When V_O–H complex near the a-HfO₂/a-Al₂O₃ interface (at a depth of 1.9 Å in amorphous HfO₂ from interface 1) is calculated with r2SCAN (remark: one site in one model; the defect moves or rebonds away from this site; a lower structure may be missing; the passivant doesn't stay bonded at the defect; a nearby site is lower; a lower state of another sort isn't counted; includes a wider rearrangement of the stack; not checked against measurements), the EB, positive when bound, relative to interstitial H 5.8 Å deep in amorphous HfO₂, EF = E_VBM of amorphous HfO₂ is -1.79 eV.